PBEsol+SOC gives CoSb2Sm in P4/nmm an average DOS within approximately ±0.2 eV of the Fermi level of 2.527 states/eV per atom, a maximum local spin moment of 5.334 μ_B and a maximum on-site orbital magnetic moment (absolute value) of 1.920 μ_B.

PET-OMat-S (machine-learned potential) gives BaI6SrTl2 in R3 a C44 of 4.88 GPa and a ν (Hill average) of 0.374.

DFT (r2SCAN) gives the (100) surface of Cu2InAlS2Se2 in C2 (8.3 Å film) an IP of 4.95 eV.

DFT (PBEsol) predicts that a CoHfInIr(110) slab in F-43m (film thickness 6.7 Å) (remark: doubtful: the cells may be in different spin or electronic states, so their differences needn't come from the stated change) has a spin polarization near the Fermi level of -4.04 %.

r²SCAN+rVV10+SOC predicts that neutral antisite lead on the selenium sublattice (Pb_Se) (site 2 of 2) in Pb8S5Se3 in P-1 (relative to the pure elements, supercell of 32 atoms) (remark: doubtful: it includes the strain energy of another functional's geometry) has a ΔEf of 2.48 eV.

hybrid DFT (HSE06) predicts that an aluminum substitutional on magnesium (Al_Mg) (next to 2 Ag, 1 Au, 5 La and 4 Mg) in AgAuLa2Mg4 in Amm2 (1-in-16 replacement) (remark: doubtful: it includes the strain energy of another functional's geometry) has a substitution energy of -0.17 eV.

DFT-LDA predicts that a neutral N vacancy (site 2 of 3) in B6N3P2As in P3m1 (48-atom cell) has an average DOS within approximately ±0.4 eV of the Fermi level of 0.081 states/eV per atom.

DFT (PBEsol) gives an AuIn2Pd(10-10) slab in P-3m1 (film thickness 3.6 Å) a surface energy γ of 0.86 J m⁻².

vdW-DF3-opt2 gives Se10Sn4Ta in P-3m1 (remark: doubtful: the cell's symmetry or starting geometry may have kept it from a lower structure) an average DOS within approximately ±0.4 eV of the Fermi level of 0.209 states/eV per atom.

hybrid DFT (HSE06) gives a (001) surface slab of Ca3GaIn (thickness ≈ 8 Å, indexed as {110} in the underlying tetragonal cell, Y substituted for the outermost Ca) a vacuum work function of 3.48 eV.

DFT (PBEsol) predicts that a zinc substitutional on nickel (Zn_Ni) in cubic Laves phase Ni2Sc (6.25% Zn-doped) has an average DOS within approximately ±0.4 eV of the Fermi level of 0.753 states/eV per atom.

DFT (r2SCAN) predicts that the (010) surface of Ca2PtAu in Amm2 (3.9 Å film) (remark: doubtful) has an average DOS within approximately ±0.2 eV of the Fermi level of 0.580 states/eV per atom.